Simulation summary

BLYP run on Cs2K2HgAs2 [R-3m], neutral As vacancy, 28-atom cell, from the pure elements (remark: doubtful: it includes the strain energy of another functional's geometry) finished: formation energy E_f = 2.6 eV
SevenNet-l3i5 (machine-learned potential) run on tetragonal yttrium scandium indium nitride (YScIn2N4) [#139], neutral vacant yttrium site (VY), vs. pure elements, 32 atoms/cell finished: formation energy E_f = 7.4 eV
rMS-RPBEl run on triclinic hafnium tantalum niobium carbide (Hf3Ta3NbC7) [#1], neutral niobium-on-hafnium antisite (NbHf) (site 1 of 3), vs. pure elements, 28 atoms/cell (remark: doubtful: it includes the strain energy of another functional's geometry) finished: formation energy E_f = 1.0 eV
DFT (LDA) run on Ga4BAs3Sb2 [R3m], neutral H interstitial, 40-atom cell, from the pure elements (remark: doubtful: it includes the strain energy of another functional's geometry) finished: formation energy E_f = 0.2 eV
PET-OMat-S (machine-learned potential) run on tetragonal strontium copper nickel phosphide (Sr2CuNi3P4) [#115], neutral nickel-on-phosphorus antisite (NiP) (site 2 of 3), vs. pure elements, 30 atoms/cell finished: formation energy E_f = 1.2 eV
WC run on orthorhombic indium gallium aluminum antimonide (In2GaAl3Sb6) [#25], neutral vacant indium site (VIn), vs. pure elements, 48 atoms/cell (remark: doubtful: it includes the strain energy of another functional's geometry) finished: formation energy E_f = 2.0 eV
DFT (r2SCAN) run on monoclinic HfTiGe2O8 [#3], neutral hydrogen in an interstitial position (H(i)), vs. pure elements, 24 atoms/cell finished: formation energy E_f = 1.2 eV
r2SCAN+rVV10 run on monoclinic niobium tungsten selenide (Nb4WSe10) [#8], neutral vacant selenium site (VSe) (site 3 of 10), vs. pure elements, 45 atoms/cell finished: formation energy E_f = 3.9 eV